rhombohedral BaSrZnAl(11-20) slab [R3m], 6.7-Å-thick slab; MACE-MPA-0 (machine-learned potential); surface energy: 0.48 J m⁻²
hexagonal CePd2In(10-10) slab [P63/mmc], 11.9-Å-thick slab; GGA-PBEsol; mean nearest-neighbour (NN) spacing: 2.746 Å; slab thickness d between the centres of the outermost atoms: 10.14 Å; shortest nearest-neighbor distance: 2.657 Å
MnSnS4 [P2/m], sheet, 1 layer; HSE; maximum spin magnetic moment on a single atom: 3.559 μB
rhombohedral YZrN2 [R-3m], titanium substituting for zirconium, 1 of 7 replaced; r²SCAN; density of states N(E) averaged over approximately E_F ± 0.4 eV: 0.241 states/eV per atom
SrCa5S6 [C2/m], P substituting for S (site 2 of 2), 1 in 24; r²SCAN; length of lattice vector a: 7.075 Å; cell parameter along the b axis: 12.25 Å; c-axis lattice parameter: 7.039 Å; average of the 6 shortest interatomic distances from the doping site: 2.928 Å; ΔV_atom/V_atom: 0.416 %
Ti3TaPt2Al6 [Imm2], neutral Al vacancy (site 2 of 6), 24-atom cell; r²SCAN; average outward relaxation of the first-neighbor shell around the defect: -0.019 Å; maximum change in position of a host atom: 0.212 Å
rock-salt gallium mononitride [Fm-3m], tungsten substituting for gallium, 1 of 16 replaced; r2SCAN+D3(BJ)-ATM; energy of substitution: 2.26 eV
La3Bi7, (010)-oriented film, roughly 13 Å in thickness, outermost Bi sites occupied by Sb; rev-vdW-DF2; density of states N(E) averaged over approximately E_F ± 0.2 eV: 0.493 states/eV per atom
rhombohedral MnFe4 [R-3m], copper substituting for manganese, 1 of 7 replaced; GGA-PBEsol; density of states N(E) averaged over approximately E_F ± 0.4 eV: 1.124 states/eV per atom; electron spin polarization in an energy window around E_F: 35.91 %; M_tot per cell: 63.03 μB; maximum spin magnetic moment on a single atom: 2.134 μB
rhombohedral Mg4Zn3 [R-3], lithium substituting for magnesium (next to 8 Mg and 6 Zn), 1 of 16 replaced; r²SCAN; density of states N(E) averaged over approximately E_F ± 0.4 eV: 0.279 states/eV per atom
Ru2PtCuAl2 [Cmmm], (010) surface, 12.6 Å film; HISS+SOC; workfunction: 4.90 eV
monoclinic AgRhF4 [P21/c], neutral fluorine self-interstitial, 24-atom simulation cell; HSE; calculated largest E_g near the Fermi energy: 2.129 eV; calculated energy gap between occupied and unoccupied states: 0.000 eV
AgNCO [P21/m], sheet, 2 layers; GAM; ionisation energy: 7.45 eV
tetragonal V3PdCu [I4mm], neutral copper on the palladium site, 25-atom simulation cell; BEEF-vdW; density of states N(E) averaged over approximately E_F ± 0.4 eV: 0.926 states/eV per atom
hexagonal Hf2V3Fe [P63/mmc]; HSEsol; calculated band-gap energy: 0.00 eV
tetragonal Ti4N5 [I4/m]; GGA-PBEsol; enthalpy of formation: -1.66 eV atom⁻¹
Be2Hf [P6/mmm], (11-20) surface, 7.5 Å film; r²SCAN; mean nearest-neighbour (NN) spacing: 2.320 Å; slab thickness d between the centres of the outermost atoms: 5.581 Å; shortest nearest-neighbor distance: 2.150 Å
monoclinic CeRuSn [C2/m]; r2SCAN+rVV10; V/N: 22.5 A^3/atom
rhombohedral LaScSe2(11-20) slab [R-3m], 11.9-Å-thick slab; r²SCAN; mean nearest-neighbour (NN) spacing: 2.757 Å; slab thickness d between the centres of the outermost atoms: 10.30 Å; shortest nearest-neighbor distance: 2.565 Å
orthorhombic WTiC2 [Pmm2]; HSE; density of states N(E) averaged over approximately E_F ± 0.4 eV: 0.513 states/eV per atom
cubic Nb3Au [Pm-3n], calcium substituting for niobium, 1 of 24 replaced; GGA-PBEsol; energy of substitution: 1.28 eV
monoclinic ScSb3Se4S2 [Pm]; PET-OMat-S+D3(BJ) (machine-learned potential); V/N: 25.1 A^3/atom
monoclinic SrCa3Zr4N8 [C2/m]; HSE; enthalpy of formation: -1.34 eV atom⁻¹
Fe3CoNi4 [R3m]; GGA-PBEsol; enthalpy of formation: 0.03 eV atom⁻¹